DFT results

## GaRhSe3 (Pnma)
r²SCAN+rVV10 shifted to the HSE06 gap results
calculated onset energy in excess of the band gap E_g: 0.13 eV
energy at which direct absorption first reaches 10 per micrometre: 2.34 eV
α_dir(589 nm): 0.59 per μm
limiting efficiency of a 0.5-micrometre-thick solar cell based on the direct absorption spectrum: 18.9 %

## C16H12Cl3NO4 (P1)
r²SCAN+rVV10 results
mean Bader atomic volume of carbon: 9.4 Å3
mean Bader atomic volume of hydrogen: 6.1 Å3
mean Bader atomic volume of oxygen: 16.5 Å3
mean Bader atomic volume of nitrogen: 7.3 Å3
mean Bader atomic volume of chlorine: 30.7 Å3